Calculated properties

formula	space group	method	formation energy [eV/atom]
GaSi3N5	Cm	r2SCAN	-1.01
BaZnSb2O5	P4mm	r2SCAN	-1.76
AgCuSb2Te2S2	Cmc21	vdW-DF3-opt2	-0.14
Ba3YWAs5	P-1	r2SCAN	-1.11
Pt2Rh3O7	P3	r2SCAN	-0.70
Ga2ZrO3	P21/c	r2SCAN	-2.40
Ca2Ru3O8	C2/m	r2SCAN	-1.84
NbMn6Al6Si8	I4/mmm	r2SCAN	-0.30
CoGeS4	P1	r2SCAN+rVV10	-0.41
MoNi2Si2	Pbca	r2SCAN	-0.47
MnTiTe2	Pbcn	r2SCAN+rVV10	-0.67
SrMo2O5	P2/m	r2SCAN	-2.44
CdSn2Sb2	I41/amd	r2SCAN+rVV10	-0.02
W5Si2	P4/mmm	r2SCAN	-0.12
LiAlHO	P2/m	r2SCAN+rVV10	-1.57
InTi4N5	P2/m	r2SCAN	-1.53